Simulation summary

crystal, functional, result
"NV⁻ in 3C-SiC (cap: C) at strain ε = (+0.3, +0.3, +2)%", "VASP (PBE, k-mesh)", zero-phonon line 0.9267 eV; Stark dipole along z 0.547 D
"C_B(-1,-1) C_B(0,0) C_B(1,1) C_N(-1,-1) C_N(-2,-2) C_N(0,0) O_N(-1,0) Be_B(1,0) defect complex in hBN under (+0.5, +0.5)% strain", ΔSCF with r²SCAN (spin-purified singlet), zero-phonon line 2.638 eV
"negatively charged NV center in diamond with a cap germanium atom at a strain of (+2, +2, +2)%", ΔSCF r²SCAN, zero-phonon line 1.521 eV
OV⁰ in 3C-SiC with side Ge+Ge+Ge, "VASP (PBE, k-mesh)", zero-phonon line 1.162 eV; Huang-Rhys factor S 1.71; radiative lifetime 55.9 ns